* PtNiSi4 [R-3m, rhombohedral]: PET-OMat-S (machine-learned potential) Hill shear modulus 19.69 GPa, Young's modulus (Voigt–Reuss–Hill average) 56.37 GPa, single-crystal elastic constant C11 161.9 GPa, single-crystal elastic constant C12 110.7 GPa, single-crystal elastic constant C13 131.2 GPa, single-crystal elastic constant C33 164.9 GPa